DFT results

rhombohedral Ag2Al3 (R-3m, No. 166), (10-11) surface plane, 5.1 Å film by r2SCAN -> γ_surf 0.94 J/m2
cubic FeGa6Y2 (Fm-3m, No. 225), (111) surface plane, 14.8 Å film by PET-OMat-S (machine-learned potential) -> γ_surf 0.98 J/m2
Sr2Fe2OSe2F2 (I4/mmm), (100) surface, 6.0 Å film by PBEsol -> γ_surf 0.79 J/m2
monoclinic Au3Cu2 (C2/m, No. 12), (001) surface plane, 8.9 Å film by EAM (force field) -> γ_surf 1.71 J/m2 [measured: Cu0.4Au0.6 (alloy): mean surface energy 0.91 J/m² (1123 K)]
orthorhombic La2N3OTa (Immm, No. 71), (100) surface plane, 5.9 Å film by PBEsol -> γ_surf 1.48 J/m2
orthorhombic B4HfNb2 (Immm, No. 71), (100) surface plane, 7.9 Å film by LDA (remark: doubtful: it includes the strain energy of another functional's geometry) -> γ_surf 3.83 J/m2
tetragonal Ca2MgSr2 (I4/mmm, No. 139), (100) surface plane, 8.3 Å film by mBEEF (remark: doubtful: it includes the strain energy of another functional's geometry) -> γ_surf 0.51 J/m2
tetragonal aluminum (I4/mmm, No. 139), (110) surface plane, 16.0 Å film by optB86b-vdW (remark: doubtful: it includes the strain energy of another functional's geometry) -> γ_surf 1.09 J/m2 [measured: Al (Fm-3m): mean surface energy 0.98 J/m² (crystal-vapor)]